Relaxed structures from a DFT study of these cases:
- (1-ethyl-1,4-cyclohexadiene)(ethylbenzene)ruthenium adsorbed on a full inhibitor layer of acetylacetone (enol) (bound by Hacac → C5H7O2* + ½ H2; 2.7 per nm²) on bare Cu(111)
- the reaction [C5H7O2]* + Ru(PhEt)(Et-chd) → [C5H7O2]Ru(PhEt)* + Et-chd (Ru(PhEt)(Et-chd) = (1-ethyl-1,4-cyclohexadiene)(ethylbenzene)ruthenium) at a full inhibitor layer of acetylacetone (enol) (bound by Hacac → C5H7O2* + ½ H2; 2.7 per nm²) on bare Cu(111)
- the reaction Ru(PhEt)(Et-chd) → Ru(PhEt)* + Et-chd* (Ru(PhEt)(Et-chd) = (1-ethyl-1,4-cyclohexadiene)(ethylbenzene)ruthenium) at a full inhibitor layer of acetylacetone (enol) (bound by Hacac → C5H7O2* + ½ H2; 2.7 per nm²) on bare Cu(111)
- (1-ethyl-1,4-cyclohexadiene)(ethylbenzene)ruthenium adsorbed on a full inhibitor layer of acetylacetone (enol) (bound by Hacac → C5H7O2* + ½ H2; 2.7 per nm²), less one molecule per cell, on bare Cu(111)
- the reaction Ru(PhEt)(Et-chd) → Ru(Et-chd)* + PhEt* (Ru(PhEt)(Et-chd) = (1-ethyl-1,4-cyclohexadiene)(ethylbenzene)ruthenium) at a full inhibitor layer of acetylacetone (enol) (bound by Hacac → C5H7O2* + ½ H2; 2.7 per nm²), less one molecule per cell, on bare Cu(111)
- the reaction Ru(PhEt)(Et-chd) → Ru(PhEt)* + Et-chd* (Ru(PhEt)(Et-chd) = (1-ethyl-1,4-cyclohexadiene)(ethylbenzene)ruthenium) at a full inhibitor layer of acetylacetone (enol) (bound by Hacac → C5H7O2* + ½ H2; 2.7 per nm²), less one molecule per cell, on bare Cu(111)
- the reaction [C5H7O2]* + Ru(PhEt)(Et-chd) → [C5H7O2]Ru(PhEt)* + Et-chd (Ru(PhEt)(Et-chd) = (1-ethyl-1,4-cyclohexadiene)(ethylbenzene)ruthenium) at a full inhibitor layer of acetylacetone (enol) (bound by Hacac → C5H7O2* + ½ H2; 2.7 per nm²), less one molecule per cell, on bare Cu(111)

They can include metastable forms and reference structures, such as a clean host or a free molecule. Learned potentials proposed many of the starting structures, and made any amorphous part.

A slab (C36Cu108H50O8Ru), relaxed in r2SCAN+rVV10 with the first 54 atoms held:
203
Lattice="13.0813 0 0 -6.5407 11.3288 0 0 0 30" pbc="T T F"
Cu 2.907 0 6
Cu 7.267 0 6
Cu 11.628 0 6
Cu 0.727 1.259 6
Cu 5.087 1.259 6
Cu 9.448 1.259 6
Cu -1.454 2.518 6
Cu 2.907 2.518 6
Cu 7.267 2.518 6
Cu 0.727 3.776 6
Cu 5.087 3.776 6
Cu 9.448 3.776 6
Cu -1.454 5.035 6
Cu 2.907 5.035 6
Cu 7.267 5.035 6
Cu -3.634 6.294 6
Cu 0.727 6.294 6
Cu 5.087 6.294 6
Cu -1.454 7.553 6
Cu 2.907 7.553 6
Cu 7.267 7.553 6
Cu -3.634 8.811 6
Cu 0.727 8.811 6
Cu 5.087 8.811 6
Cu -5.814 10.07 6
Cu -1.453 10.07 6
Cu 2.907 10.07 6
Cu 1.454 0 8.056
Cu 5.814 0 8.056
Cu 10.174 0 8.056
Cu -0.727 1.259 8.056
Cu 3.634 1.259 8.056
Cu 7.994 1.259 8.056
Cu 1.454 2.518 8.056
Cu 5.814 2.518 8.056
Cu 10.174 2.518 8.056
Cu -0.727 3.776 8.056
Cu 3.634 3.776 8.056
Cu 7.994 3.776 8.056
Cu -2.907 5.035 8.056
Cu 1.454 5.035 8.056
Cu 5.814 5.035 8.056
Cu -0.727 6.294 8.056
Cu 3.634 6.294 8.056
Cu 7.994 6.294 8.056
Cu -2.907 7.553 8.056
Cu 1.454 7.553 8.056
Cu 5.814 7.553 8.056
Cu -5.087 8.811 8.056
Cu -0.727 8.811 8.056
Cu 3.634 8.811 8.056
Cu -2.907 10.07 8.056
Cu 1.454 10.07 8.056
Cu 5.814 10.07 8.056
Cu 2.175 1.254 10.056
Cu 6.542 1.253 10.104
Cu 10.889 1.259 10.123
Cu -0.019 2.516 10.108
Cu 4.353 2.502 10.072
Cu 8.715 2.501 10.142
Cu 2.16 3.776 10.146
Cu 6.537 3.76 10.096
Cu 10.893 3.757 10.129
Cu 4.332 5.022 10.103
Cu 8.71 5.014 10.092
Cu -2.187 6.279 10.07
Cu 6.551 6.288 10.12
Cu 0.016 7.52 10.093
Cu 4.348 7.536 10.075
Cu 8.711 7.551 10.139
Cu -2.203 8.81 10.125
Cu 2.173 8.792 10.072
Cu 6.533 8.783 10.096
Cu -4.364 10.042 10.098
Cu -0.033 10.05 10.102
Cu 4.346 10.051 10.07
Cu -2.18 11.302 10.095
Cu 2.182 11.328 10.109
Cu 6.527 11.316 10.054
Cu 0.005 5.026 10.16
Cu 2.174 6.266 10.154
Cu -1.423 7.548 12.046
Cu 2.883 0.008 12.075
Cu 0.742 1.185 12.051
Cu 5.058 1.237 12.111
Cu 2.909 2.459 12.097
Cu 5.046 3.74 12.084
Cu 9.437 3.736 12.125
Cu -1.432 5.058 12.119
Cu 7.201 5.054 12.123
Cu 5.073 6.292 12.096
Cu 9.435 6.31 12.076
Cu 2.934 7.566 12.118
Cu 0.749 8.817 12.081
Cu 5.067 8.789 12.121
Cu 2.905 10.024 12.112
Cu 7.238 10.071 12.078
Cu 5.102 11.245 12.072
Cu 0.716 11.287 12.124
Cu 9.431 1.163 12.212
Cu 7.19 2.418 12.17
Cu 11.617 2.452 12.175
Cu 0.737 3.721 12.204
Cu 2.911 5.007 12.247
Cu 7.213 7.548 12.231
Cu -3.633 8.82 12.212
Cu -1.432 10.081 12.224
Cu 0.746 6.302 12.251
O 7.856 3.635 13.664
O 10.111 5.141 13.656
O -0.337 3.01 13.889
O 8.326 8.191 13.947
O 10.25 1.697 14.016
O -2.312 9.513 13.996
O 2.968 4.895 14.236
O 0.622 6.548 14.223
H 0.511 9.195 14.659
H 3.41 10.414 14.713
H 4.555 0.747 14.791
H 1.913 1.364 14.84
C -0.035 2.182 14.821
H 5.501 5.82 14.77
C 10.838 1.001 14.915
C 8.03 3.621 14.941
C 9.872 5.272 14.92
H 5.971 8.909 14.888
C 3.391 5.815 15.007
C 1.351 7.27 14.976
C -4.99 8.909 14.983
C -2.824 10.146 14.98
H 1.877 3.121 15.057
H -2.657 7.271 15.212
C 12.15 1.238 15.345
H 7.463 1.631 15.284
C 1.375 2.19 15.325
C 2.673 6.971 15.35
H -1.34 6.133 15.409
H 6.155 2.774 15.48
C 0.715 8.526 15.508
C -4.088 9.843 15.51
C 3.536 11.174 15.497
C 8.915 4.492 15.579
C 4.77 5.619 15.569
C -2.398 6.292 15.631
C 6.757 8.717 15.631
C -2.028 11.281 15.55
C 7.218 2.619 15.688
H -0.998 10.961 15.722
H 9.074 0.164 15.787
H 4.89 4.575 15.857
H 6.661 7.671 15.928
H 3.163 7.671 16.017
H -0.255 8.287 15.952
H 12.536 0.595 16.127
H 1.341 9.05 16.231
H 4.044 10.723 16.349
H 1.413 2.024 16.403
H 4.983 6.266 16.419
H -4.411 10.406 16.376
H 4.083 0.356 16.467
H 0.815 4.629 16.475
H 6.611 9.36 16.498
H 8.896 4.536 16.66
H -2.567 6.294 16.707
H 7.395 2.638 16.762
H -1.12 3.139 17.057
C 0.187 4.859 17.327
H 3.174 3.881 17.531
C -0.913 4.02 17.651
H 1.246 6.696 17.75
H 5.654 4.03 18.027
C 0.425 6.06 18.053
H 1.866 1.995 18.517
C 3.534 4.202 18.515
H 3.573 5.297 18.49
H 4.946 2.56 18.717
C 4.941 3.652 18.764
C -1.688 4.314 18.781
H 1.547 8.547 18.95
H 10.583 3.659 19.077
C -0.35 6.376 19.183
C 1.796 2.573 19.434
Ru 0.479 4.28 19.438
C 2.569 3.756 19.576
C -1.367 5.453 19.575
H -0.832 8.388 19.663
H 5.302 3.942 19.754
C 1.294 8.174 19.944
C -0.123 7.62 19.999
H 2.016 7.397 20.207
H 0.515 1.159 20.431
H -1.93 5.647 20.481
H 1.409 9.003 20.643
C 1.237 1.937 20.688
C 2.755 4.247 21.002
H 3.207 5.243 20.996
H -0.392 7.399 21.036
C 0.527 3.145 21.263
H 1.992 1.483 21.355
C 1.302 4.323 21.417
H 3.388 3.602 21.636
H -0.409 3.026 21.798
H 0.965 5.12 22.074

A slab (C36Cu108H50O8Ru), relaxed in r2SCAN+rVV10 with the first 54 atoms held:
203
Lattice="13.0813 0 0 -6.5407 11.3288 0 0 0 30" pbc="T T F"
Cu 2.907 0 6
Cu 7.267 0 6
Cu 11.628 0 6
Cu 0.727 1.259 6
Cu 5.087 1.259 6
Cu 9.448 1.259 6
Cu -1.454 2.518 6
Cu 2.907 2.518 6
Cu 7.267 2.518 6
Cu 0.727 3.776 6
Cu 5.087 3.776 6
Cu 9.448 3.776 6
Cu -1.454 5.035 6
Cu 2.907 5.035 6
Cu 7.267 5.035 6
Cu -3.634 6.294 6
Cu 0.727 6.294 6
Cu 5.087 6.294 6
Cu -1.454 7.553 6
Cu 2.907 7.553 6
Cu 7.267 7.553 6
Cu -3.634 8.811 6
Cu 0.727 8.811 6
Cu 5.087 8.811 6
Cu -5.814 10.07 6
Cu -1.453 10.07 6
Cu 2.907 10.07 6
Cu 1.454 0 8.056
Cu 5.814 0 8.056
Cu 10.174 0 8.056
Cu -0.727 1.259 8.056
Cu 3.634 1.259 8.056
Cu 7.994 1.259 8.056
Cu 1.454 2.518 8.056
Cu 5.814 2.518 8.056
Cu 10.174 2.518 8.056
Cu -0.727 3.776 8.056
Cu 3.634 3.776 8.056
Cu 7.994 3.776 8.056
Cu -2.907 5.035 8.056
Cu 1.454 5.035 8.056
Cu 5.814 5.035 8.056
Cu -0.727 6.294 8.056
Cu 3.634 6.294 8.056
Cu 7.994 6.294 8.056
Cu -2.907 7.553 8.056
Cu 1.454 7.553 8.056
Cu 5.814 7.553 8.056
Cu -5.087 8.811 8.056
Cu -0.727 8.811 8.056
Cu 3.634 8.811 8.056
Cu -2.907 10.07 8.056
Cu 1.454 10.07 8.056
Cu 5.814 10.07 8.056
Cu 2.174 1.256 10.062
Cu 6.539 1.252 10.106
Cu 10.889 1.256 10.125
Cu -0.021 2.513 10.116
Cu 4.355 2.502 10.073
Cu 8.709 2.496 10.13
Cu 2.165 3.771 10.132
Cu 6.538 3.757 10.097
Cu 10.898 3.754 10.12
Cu 4.339 5.023 10.102
Cu 8.709 5.012 10.085
Cu -2.187 6.279 10.062
Cu 2.179 6.273 10.123
Cu 6.555 6.286 10.12
Cu 0.016 7.528 10.105
Cu 4.359 7.539 10.067
Cu 8.712 7.553 10.128
Cu -2.204 8.818 10.123
Cu 2.153 8.798 10.091
Cu 6.537 8.786 10.1
Cu -4.365 10.047 10.1
Cu -0.031 10.038 10.134
Cu 4.346 10.051 10.071
Cu -2.179 11.307 10.1
Cu 2.179 11.326 10.108
Cu 6.528 11.319 10.06
Cu 0.015 5.031 10.153
Cu -1.461 7.553 12.033
Cu 2.875 0.015 12.079
Cu 0.745 1.191 12.077
Cu 5.059 1.251 12.117
Cu 2.913 2.471 12.111
Cu 5.046 3.746 12.096
Cu 9.418 3.715 12.093
Cu 7.203 5.047 12.128
Cu -1.4 5.069 12.097
Cu 5.082 6.288 12.109
Cu 9.424 6.304 12.061
Cu 2.964 7.57 12.071
Cu 5.079 8.791 12.129
Cu 2.912 10.032 12.115
Cu 7.239 10.073 12.087
Cu 5.104 11.245 12.078
Cu 0.708 11.302 12.132
Cu 9.414 1.158 12.202
Cu 7.195 2.437 12.184
Cu 11.638 2.442 12.187
Cu 0.75 3.717 12.187
Cu 2.942 4.999 12.206
Cu 0.767 6.304 12.228
Cu 7.221 7.544 12.223
Cu -3.647 8.818 12.207
Cu 0.736 8.828 12.169
Cu -1.469 10.102 12.237
O -2.881 5.033 13.549
O 7.845 3.716 13.731
O 10.363 1.835 13.904
O -0.319 3.219 13.907
O 0.454 7.695 13.918
O 8.411 8.038 13.944
O 2.167 5.504 14.013
O -2.35 9.595 14.05
H 4.199 0.881 14.665
C -2.933 5.085 14.839
H 4.742 5.673 14.802
H 5.975 8.639 14.912
H 0.673 10.096 14.912
H 3.489 10.668 14.886
C 10.833 1.295 14.965
C -0.112 2.578 14.996
H 2.003 2.685 14.97
C 8.071 3.746 14.994
C 2.688 6.125 14.996
C 1.078 8.018 14.99
C -4.989 8.728 14.978
C -2.985 10.216 14.966
H -0.872 5.454 15.132
H -1.886 6.884 15.147
H 7.05 1.948 15.439
C 4.164 0.155 15.492
C 12.056 1.664 15.539
C -1.833 5.84 15.488
C 2.143 7.298 15.54
C -4.217 9.78 15.484
C 10.022 0.195 15.576
C 9.132 4.462 15.565
C 3.956 5.558 15.562
C 6.78 8.389 15.617
C 0.62 9.284 15.648
H 8.981 0.513 15.663
C 1.189 2.835 15.69
H 6.116 3.396 15.742
H 3.834 4.485 15.728
C 7.117 2.964 15.84
H 6.728 7.309 15.78
H -1.342 11.312 15.796
H -0.435 9.175 15.91
H 1.23 3.884 15.998
H 3.596 0.585 16.316
H -4.626 10.331 16.321
H 2.618 7.71 16.42
H 12.343 1.165 16.456
H 4.27 6.053 16.481
H 1.205 9.54 16.531
H 3.861 11.207 16.546
H 1.33 2.195 16.56
H 9.214 4.477 16.645
H -1.882 5.807 16.573
H 6.619 8.917 16.556
H 7.404 2.937 16.891
H -3.727 7.032 17.081
H 0.014 6.089 17.481
H -2.014 8.805 17.483
H -1.166 3.897 17.784
C -3.49 7.334 18.093
C -2.528 8.358 18.328
C -0.226 5.715 18.472
H 0.875 8.136 18.498
H 2.784 6.487 18.568
H 3.903 0.077 18.713
C -0.647 4.274 18.669
H 0.182 3.575 18.885
H 8.219 5.952 19.031
H -0.576 10.015 19.072
C 8.933 6.752 19.188
H 3.272 8.069 19.202
C 2.621 7.208 19.372
C 1.147 7.62 19.426
Ru -1.9 6.587 19.529
C 0.255 6.426 19.603
C -2.267 8.849 19.631
C 4.378 0.013 19.694
H 5.03 0.88 19.813
C -1.616 4.476 19.814
C -1.372 10.037 19.822
H 10.569 3.868 19.885
H 0.998 8.331 20.245
H 2.929 6.736 20.308
H 3.593 0.069 20.449
C -3.799 7.137 20.503
C -2.875 8.2 20.728
H -0.891 9.983 20.802
H 1.062 4.844 20.935
C -1.13 5.173 20.949
C 0.304 5.648 20.904
H 8.837 6.627 21.348
H 0.51 6.326 21.737
H -2.653 8.524 21.738
H -1.652 5.107 21.899

A slab (C36Cu108H50O8Ru), relaxed in r2SCAN+rVV10 with the first 54 atoms held:
203
Lattice="13.0813 0 0 -6.5407 11.3288 0 0 0 30" pbc="T T F"
Cu 2.907 0 6
Cu 7.267 0 6
Cu 11.628 0 6
Cu 0.727 1.259 6
Cu 5.087 1.259 6
Cu 9.448 1.259 6
Cu -1.454 2.518 6
Cu 2.907 2.518 6
Cu 7.267 2.518 6
Cu 0.727 3.776 6
Cu 5.087 3.776 6
Cu 9.448 3.776 6
Cu -1.454 5.035 6
Cu 2.907 5.035 6
Cu 7.267 5.035 6
Cu -3.634 6.294 6
Cu 0.727 6.294 6
Cu 5.087 6.294 6
Cu -1.454 7.553 6
Cu 2.907 7.553 6
Cu 7.267 7.553 6
Cu -3.634 8.811 6
Cu 0.727 8.811 6
Cu 5.087 8.811 6
Cu -5.814 10.07 6
Cu -1.453 10.07 6
Cu 2.907 10.07 6
Cu 1.454 0 8.056
Cu 5.814 0 8.056
Cu 10.174 0 8.056
Cu -0.727 1.259 8.056
Cu 3.634 1.259 8.056
Cu 7.994 1.259 8.056
Cu 1.454 2.518 8.056
Cu 5.814 2.518 8.056
Cu 10.174 2.518 8.056
Cu -0.727 3.776 8.056
Cu 3.634 3.776 8.056
Cu 7.994 3.776 8.056
Cu -2.907 5.035 8.056
Cu 1.454 5.035 8.056
Cu 5.814 5.035 8.056
Cu -0.727 6.294 8.056
Cu 3.634 6.294 8.056
Cu 7.994 6.294 8.056
Cu -2.907 7.553 8.056
Cu 1.454 7.553 8.056
Cu 5.814 7.553 8.056
Cu -5.087 8.811 8.056
Cu -0.727 8.811 8.056
Cu 3.634 8.811 8.056
Cu -2.907 10.07 8.056
Cu 1.454 10.07 8.056
Cu 5.814 10.07 8.056
Cu 6.555 1.246 10.032
Cu 2.172 1.247 10.072
Cu 10.892 1.252 10.116
Cu -0.003 2.517 10.112
Cu 4.347 2.514 10.091
Cu 8.728 2.514 10.106
Cu -2.179 3.777 10.102
Cu 2.17 3.754 10.135
Cu 6.513 3.759 10.088
Cu -0.011 5.024 10.116
Cu 4.346 5.003 10.094
Cu 8.739 5.041 10.124
Cu 2.176 6.28 10.148
Cu 6.524 6.284 10.082
Cu -4.352 7.536 10.125
Cu -0.008 7.534 10.093
Cu 4.319 7.525 10.102
Cu -2.189 8.82 10.118
Cu 6.53 8.793 10.066
Cu -4.383 10.039 10.077
Cu -0.02 10.054 10.098
Cu 4.341 10.079 10.096
Cu -2.182 11.315 10.067
Cu 2.167 11.311 10.094
Cu 6.522 11.307 10.13
Cu -2.202 6.286 10.151
Cu 2.183 8.787 10.155
Cu 5.171 1.268 12.028
Cu 5.034 8.788 12.037
Cu 0.745 1.233 12.128
Cu 9.393 1.253 12.121
Cu -1.424 2.478 12.112
Cu 7.26 2.493 12.107
Cu 9.384 3.751 12.149
Cu 2.874 5.001 12.128
Cu 7.266 5.004 12.065
Cu -1.447 5.095 12.144
Cu 0.701 6.331 12.146
Cu 5.081 6.291 12.088
Cu 7.218 7.485 12.079
Cu -1.448 7.595 12.131
Cu -3.578 8.815 12.145
Cu 0.669 8.818 12.126
Cu 2.842 10.033 12.146
Cu 7.22 10.064 12.112
Cu -3.67 11.287 12.053
Cu 0.677 11.318 12.105
Cu 2.931 2.425 12.207
Cu 0.757 3.718 12.173
Cu 5.088 3.695 12.192
Cu 5.109 11.324 12.19
Cu 9.417 6.316 12.317
Cu 2.884 7.535 12.325
Cu -1.484 10.132 12.272
O 10.865 3.794 13.606
O 7.83 8.77 13.62
O 4.44 5.042 13.68
O 3.502 11.212 13.726
O 0.373 4.719 13.929
Ru 4.011 0.817 14.063
O -3.564 6.47 14.429
O 2.828 7.362 14.42
H 5.189 8.652 14.431
H 7.029 4.981 14.458
H 1.675 9.598 14.719
H 5.997 10.183 14.699
H 1.034 11.237 14.712
H 6.13 3.52 14.825
C 4.988 5.306 14.825
C 7.263 8.475 14.757
O 12.34 1.056 14.866
C 10.875 3.708 14.892
H -5.19 11.149 14.909
H 9.277 2.335 14.982
C 5.97 9.147 15.032
C 3.139 11.117 14.972
C 6.246 4.567 15.115
C 0.139 4.481 15.157
H -3.282 9.534 15.2
C 1.765 10.578 15.201
C 2.308 0.153 15.28
H 1.71 2.222 15.255
H 8.835 4.004 15.281
C -3.153 10.58 15.446
C 2.519 1.539 15.478
C 9.593 3.247 15.493
C 8.933 6.753 15.505
C 3.413 7.13 15.508
H 2.213 4.58 15.625
C -1.09 4.022 15.657
C 4.473 6.216 15.726
C 7.811 7.605 15.669
H 0.033 8.089 15.705
C 11.778 0.755 15.932
C 3.788 2.013 15.909
C -1.894 11.065 15.887
C 10.477 0.17 16.033
H 3.941 3.079 16.034
H -1.691 8.213 16.049
H -1.063 10.38 15.976
H 6.773 2.08 16.054
C 1.259 4.756 16.12
H 5.683 9.084 16.08
C 4.852 1.109 16.18
H 6.571 4.664 16.15
H 1.526 10.488 16.26
H 1.237 5.814 16.399
H -0.829 6.739 16.432
C -0.745 7.826 16.428
H 9.654 3.07 16.566
H -2.765 5.559 16.638
H 7.326 7.562 16.637
H -1.164 3.867 16.726
H 4.959 6.265 16.693
C 2.995 7.935 16.714
H 1.935 8.16 16.653
H 3.529 8.89 16.713
C 6.153 1.567 16.792
C 9.407 6.128 16.794
H 10.069 0.025 17.026
H 1.182 4.161 17.032
H 6.717 0.681 17.09
H 0.156 1.772 17.137
C 12.527 0.954 17.236
H 8.632 5.472 17.203
H 0.02 0.045 17.447
H -3.499 6.908 17.536
H 3.214 7.417 17.648
H 5.397 3.37 17.756
C -0.454 8.378 17.83
H -0.364 9.468 17.79
C 5.946 2.463 18.012
H 11.859 1.129 18.081
H 0.51 7.994 18.183
H 6.904 2.763 18.441
H -1.306 5.889 18.582
H -2.554 9.81 18.67
H 5.377 1.94 18.785
C -1.518 8.002 18.819
C -2.524 8.822 19.125
C -1.412 6.621 19.398
H -4.614 8.588 19.486
H -0.465 6.537 19.954
C -3.662 8.458 20.025
C -2.56 6.242 20.275
C -3.567 7.063 20.556
H -2.554 5.239 20.692
H -3.731 9.169 20.861
H 8.708 6.721 21.198

A slab (C36Cu108H50O8Ru), relaxed in r2SCAN+rVV10 with the first 54 atoms held:
203
Lattice="13.0813 0 0 -6.5407 11.3288 0 0 0 30" pbc="T T F"
Cu 2.907 0 6
Cu 7.267 0 6
Cu 11.628 0 6
Cu 0.727 1.259 6
Cu 5.087 1.259 6
Cu 9.448 1.259 6
Cu -1.454 2.518 6
Cu 2.907 2.518 6
Cu 7.267 2.518 6
Cu 0.727 3.776 6
Cu 5.087 3.776 6
Cu 9.448 3.776 6
Cu -1.454 5.035 6
Cu 2.907 5.035 6
Cu 7.267 5.035 6
Cu -3.634 6.294 6
Cu 0.727 6.294 6
Cu 5.087 6.294 6
Cu -1.454 7.553 6
Cu 2.907 7.553 6
Cu 7.267 7.553 6
Cu -3.634 8.811 6
Cu 0.727 8.811 6
Cu 5.087 8.811 6
Cu -5.814 10.07 6
Cu -1.453 10.07 6
Cu 2.907 10.07 6
Cu 1.454 0 8.056
Cu 5.814 0 8.056
Cu 10.174 0 8.056
Cu -0.727 1.259 8.056
Cu 3.634 1.259 8.056
Cu 7.994 1.259 8.056
Cu 1.454 2.518 8.056
Cu 5.814 2.518 8.056
Cu 10.174 2.518 8.056
Cu -0.727 3.776 8.056
Cu 3.634 3.776 8.056
Cu 7.994 3.776 8.056
Cu -2.907 5.035 8.056
Cu 1.454 5.035 8.056
Cu 5.814 5.035 8.056
Cu -0.727 6.294 8.056
Cu 3.634 6.294 8.056
Cu 7.994 6.294 8.056
Cu -2.907 7.553 8.056
Cu 1.454 7.553 8.056
Cu 5.814 7.553 8.056
Cu -5.087 8.811 8.056
Cu -0.727 8.811 8.056
Cu 3.634 8.811 8.056
Cu -2.907 10.07 8.056
Cu 1.454 10.07 8.056
Cu 5.814 10.07 8.056
Cu 6.56 1.249 10.023
Cu 2.178 1.25 10.081
Cu 10.902 1.234 10.146
Cu -0.002 2.516 10.125
Cu 4.34 2.527 10.081
Cu 8.725 2.506 10.105
Cu 6.508 3.761 10.084
Cu 10.899 3.766 10.103
Cu -0.011 5.01 10.116
Cu 4.348 5.013 10.104
Cu 8.735 5.032 10.112
Cu -2.199 6.281 10.127
Cu 2.189 6.282 10.121
Cu 6.526 6.293 10.097
Cu -0.024 7.537 10.084
Cu 4.325 7.544 10.122
Cu 8.712 7.533 10.114
Cu -2.178 8.807 10.108
Cu 2.179 8.786 10.132
Cu 6.535 8.78 10.095
Cu -4.379 10.067 10.061
Cu -0.021 10.061 10.089
Cu 4.359 10.084 10.129
Cu -2.185 11.316 10.065
Cu 2.168 11.309 10.082
Cu 6.506 11.321 10.13
Cu 2.161 3.755 10.161
Cu 5.171 1.281 11.986
Cu 7.247 4.975 12.044
Cu 0.764 1.24 12.104
Cu 9.378 1.259 12.106
Cu -1.415 2.467 12.124
Cu 7.248 2.497 12.116
Cu 9.392 3.75 12.146
Cu -1.428 5.031 12.125
Cu 2.859 5.011 12.139
Cu 0.713 6.311 12.074
Cu 5.093 6.306 12.092
Cu -1.453 7.599 12.148
Cu 0.66 8.82 12.1
Cu 5.085 8.8 12.105
Cu -3.64 8.855 12.069
Cu 2.844 10.01 12.109
Cu 7.269 10.041 12.086
Cu -3.659 11.293 12.103
Cu 0.661 11.317 12.094
Cu 2.949 2.429 12.212
Cu 0.742 3.75 12.248
Cu 5.085 3.711 12.213
Cu 9.41 6.299 12.193
Cu 7.228 7.571 12.188
Cu 2.879 7.544 12.291
Cu -1.494 10.128 12.266
Cu 5.169 11.303 12.365
O 3.314 11.27 13.645
O 10.79 3.55 13.684
O 4.323 5.15 13.681
O -2.244 6.472 13.816
O 8.096 6.857 13.937
Ru 4.159 0.852 14.081
O 0.495 4.054 14.255
O 2.549 7.422 14.344
O 12.411 0.435 14.522
H 6.816 5.172 14.674
H 1.373 9.867 14.738
H 7.468 0.235 14.799
H -5.044 11.127 14.776
H 5.956 3.673 14.948
C 4.746 5.413 14.876
C 3.021 11.181 14.906
H 8.771 2.72 15.028
C 10.701 3.612 14.971
C -2.277 6.963 14.996
H 6.994 8.994 14.99
H 1.79 2.242 15.052
C 8.366 7.393 15.063
C 2.419 0.174 15.199
H -0.17 6.671 15.238
H -0.702 8.34 15.237
C 1.613 10.819 15.226
H 8.8 4.464 15.258
C 6.007 4.72 15.26
H -3.112 9.586 15.258
C 2.578 1.572 15.368
C 0.043 4.063 15.426
C 9.314 3.534 15.521
C 3.04 7.162 15.47
C -3.034 10.641 15.475
C 11.872 0.364 15.65
C -0.957 7.334 15.599
C 4.113 6.279 15.749
C -3.454 7.312 15.671
C 7.279 8.204 15.698
C -1.297 3.815 15.81
H 6.381 7.594 15.835
C 10.499 0.077 15.89
C 3.798 2.091 15.88
H 3.908 3.164 15.989
C -1.824 11.171 15.988
H 1.99 4.634 16.121
H -0.985 10.51 16.171
C 4.863 1.226 16.253
H 6.692 2.365 16.302
H 6.246 4.81 16.32
H 1.448 10.733 16.299
C 1.012 4.401 16.54
H 1.437 8.164 16.484
H 9.295 3.406 16.603
H 7.587 8.649 16.642
H 0.307 1.414 16.736
H -0.997 7.346 16.689
H -3.343 7.752 16.654
C 2.476 7.899 16.665
H 4.495 6.299 16.763
H 3.042 8.827 16.802
H 10.168 0.021 16.92
C 12.74 0.551 16.874
H -1.509 3.858 16.872
C 6.088 1.742 16.963
H -6.231 11.009 16.991
H 0.65 5.259 17.112
H 6.715 0.891 17.234
H 1.105 3.567 17.242
H 2.561 7.312 17.58
H 12.15 0.675 17.782
H 5.118 3.399 17.993
H -1.4 9.436 18.149
C 5.732 2.526 18.226
H 8.174 6.997 18.489
H 6.634 2.876 18.732
H 0.074 7.475 18.667
H -3.463 10.824 18.707
H 5.168 1.904 18.924
H -5.432 9.46 18.939
C -3.363 9.764 18.921
H -0.846 5.14 19.05
C -4.45 9.007 19.041
C -1.974 9.23 19.066
C 8.682 7.538 19.304
C -1.906 7.76 19.372
C -3.008 7.013 19.465
C -0.516 7.224 19.56
H -2.919 5.952 19.677
C -0.398 5.736 19.848
H -1.438 9.793 19.844
H 0.649 5.443 19.933
H 8.087 7.296 20.196
H -0.039 7.794 20.369
H -0.898 5.472 20.782
